Simulation summary

Zn₂SnTe₃Se (Cm, No. 8) | r2SCAN | ΔEf -0.4 eV per atom
CsLiI2 (P4/nmm) | HSE06 | ΔEf -1.6 eV per atom
CsRbKIrBr₆ (F4̄3m, No. 216) | MS-PBEl | ΔEf -1.2 eV per atom
Ca₂PdPtH₈ (C2/m, No. 12) | vdW-DF-cx | ΔEf -0.5 eV per atom
Li₂BaSbP (I4mm, No. 107) | LAK (remark: doubtful: it includes the strain energy of another functional's geometry) | ΔEf -0.8 eV per atom
BaSr₂CaS₄ (Cmmm, No. 65) | LDA | ΔEf -2.3 eV per atom
RbTaOIBr3 (P1) | HSE06+D3(BJ) | ΔEf -1.8 eV per atom
K₂Li₂TiTe₄ (C222, No. 21) | PBEsol | ΔEf -0.9 eV per atom
Ba3Ca3Bi2SbH3 (R32) | SCAN+rVV10 | ΔEf -0.9 eV per atom
BaSrAu2 (P4/mmm) | PET-OMat-S (machine-learned potential) | ΔEf -0.7 eV per atom
Y₄CS₂ (Cmmm, No. 65) | PBEsol | ΔEf -1.4 eV per atom
Cd₂SnSiP₄ (I4̄2m, No. 121) | PBEsol+D3(BJ) (remark: doubtful: it includes the strain energy of another functional's geometry) | ΔEf 0.0 eV per atom
Cu₂TeI₆ (R3̄, No. 148) | r2SCAN+D3(BJ) | ΔEf -0.4 eV per atom
CsRb₃Sr₂Ca₂As₄ (Fmm2, No. 42) | rev-vdW-DF2 | ΔEf -0.8 eV per atom
Cs₃SeO₄F (P4̄3m, No. 215) | HSE06 | ΔEf -1.7 eV per atom
TiAs₂O₆F₂ (P3̄, No. 147) | rVV10 | ΔEf -2.0 eV per atom
Sr₃Y₄O₉ (R3, No. 146) | PBEsol | ΔEf -3.3 eV per atom
WVSiN (Pmm2, No. 25) | optB88-vdW | ΔEf -0.4 eV per atom
ZnPbBiSb (Cc, No. 9) | r2SCAN | ΔEf 0.0 eV per atom
MgY₂ScAs (P4/mmm, No. 123) | HSE06 | ΔEf -0.5 eV per atom
WRuRhPt (Pmmm, No. 47) | r2SCAN | ΔEf -0.2 eV per atom
LuInS₂ (P6₃/mmc, No. 194) | r2SCAN | ΔEf -1.6 eV per atom
Zr₄Fe₂Pt₂Bi₃Sb (C2, No. 5) | HSE06 | ΔEf -0.5 eV per atom
K₃EuBi₂S₆ (C2/m, No. 12) | HSE06 | ΔEf -1.1 eV per atom